Computed values

1. tetragonal LaSc2Cu [P4mm], on the lattice of LaY2Cu: HSE12s calculated band-gap energy 0.00 eV
2. iridarsenite (IrAs2) [P21/c]: GW (G₀W₀@HSE06) calculated band-gap energy 1.37 eV; vs measured: optical gap = 1.0 eV (arsenopyrite type, powder, 298 K, approximate value, diffuse reflectance)
3. rhombohedral Ag2CaSrCl6 [R3]: vdW-DF3-opt2 calculated band-gap energy 2.45 eV
4. Hg2GaAl [C2/m]: HSE03 calculated band-gap energy 0.00 eV
5. Mo2Ru3Ag2Rh [Amm2]: HSE03+SOC calculated band-gap energy 0.00 eV
6. rhombohedral ScAgSSe [R-3m]: DFT-HSE06 calculated band-gap energy 2.31 eV
7. cubic Zr3ZnN [Pm-3m]: DFT-HSE06 calculated band-gap energy 0.00 eV
8. CdHgZn2Te4 [Cm], +2% uniaxial strain along [100], other dimensions held: DFT-HSE06 calculated band-gap energy 1.13 eV